First-principles data

Sc4SnS2 (space group Cmcm)
functional: r2SCAN
atomic volume: 21 Å³ per atom

AlSiCN (space group P3m1)
functional: r2SCAN
shear modulus G: 157 GPa
E: 380 GPa

V6Mo (space group R-3), (14-50) surface
functional: r2SCAN
WF: 4.8 eV

ordered PbSe0.25S0.75 (space group R-3m)
functional: r2SCAN+rVV10
bulk modulus B_0: 59 GPa

V6NiGe (space group Pm-3)
functional: r2SCAN
enthalpy of formation: -0.2 eV atom⁻¹

Al3Y4Li (space group Im-3m)
functional: r2SCAN
E_p,mid/E_p,max of the three principal plasma energies: 1
solar absorptance of a flat surface: 48 %
light transmittance τ_v of a layer of thickness 10 nm under daylight illumination: 23 %
localized surface plasmon resonance quality factor −ε_1/ε_2 at 633 nm: 0.04
power reflection coefficient at 633 nm: 58 %
difference in reflectivity between polarization directions at a wavelength of 633 nm: 0 points

TlCrSnS4 (space group Pm)
functional: r2SCAN+rVV10
magnetization M: 0.0 μB per atom

chalcopyrite SnCdP2
functional: DD-RSH-CAM with spin-orbit coupling
theoretical smallest vertical gap relative to the band gap E_g, both from DD-RSH-CAM: 0.00 eV

Ag2In2SeS3 (space group C2)
functional: r2SCAN
bulk modulus B_0: 56 GPa

P2S3 (space group P21/c)
functional: HSE06+D3
theoretical smallest direct band-gap energy E_g,dir: 3.13 eV
D_calc: 2.50 g/cm³
decomposition energy (negative if stable): 18 meV atom⁻¹

ordered Hg0.5Cd0.5Se0.5S0.5 (space group R3m), temperature: 300, mass of: Hg, mass: 24.3
functional: Boltzmann equation in r2SCAN, with Hg's mass set to 24.3
mean relative phonon linewidth at 300 K (BTE, r2SCAN, one element's mass changed): 9.67 %

Ti3FeS6 (space group P-31c), (2-1-12) slab
functional: r2SCAN
surface energy per unit area: 0.5 J/m^2

HfScN2 (space group P4/mmm)
functional: r2SCAN
atomic volume: 11 Å³ per atom

Y2BaSe4 (space group Pnma)
functional: a fit to the RPA's screening (on r2SCAN's bands)
range-separation parameter of the model dielectric function: 1.22 Å⁻¹

YHf2N3 (space group P-3m1)
functional: r2SCAN
D_calc: 10.88 g/cm³
decomposition energy (negative if stable): 17 meV atom⁻¹
E_coh: 7.18 eV atom⁻¹
DOS(E_F): 0.25 per eV per atom

SrZn2O3 (space group Cmc21)
functional: r2SCAN, quasi-harmonic to first order
coefficient of linear thermal expansion parallel to c at 300 K from DFT with the r2SCAN functional: 15.6 ppm/°C

Ta2RuO7F (space group Cmmm), (100) slab
functional: r2SCAN
surface energy per unit area: 0.7 J/m^2

ordered BaHf0.25Ti0.75O3 (space group I4mm)
functional: MPB, on r2SCAN with the gap of HSE06
shortest wavelength with anomalous dispersion in a waveguide: 660 nm

RbSmS2 (space group R-3m)
functional: r2SCAN+rVV10
remark: 4f moments left out
magnetization M: 0.0 μB per atom

In2Cd2O5 (space group R3m)
functional: HSE06
theoretical smallest direct band-gap energy E_g,dir: 1.60 eV

TaTe2 (space group P63mc), gap: HSE06, wavelength: 326, period: 89, width: 27, height: 134
functional: Meep, on r2SCAN
extinction ratio of the wire-grid polarizer at 326 nm: 46.1 dB
transmittance of the wire-grid polarizer at 326 nm: 58 %

Ge5Te6 (space group P-31c)
functional: r2SCAN
enthalpy of formation: 0.0 eV atom⁻¹

Ir3WTi4 (space group I4/mmm), (314) slab
functional: r2SCAN
surface energy per unit area: 2.7 J/m^2

Ho2GeCl2 (space group P-3m1)
functional: HSE06
remark: 4f levels left out
theoretical energy gap: 0.5 eV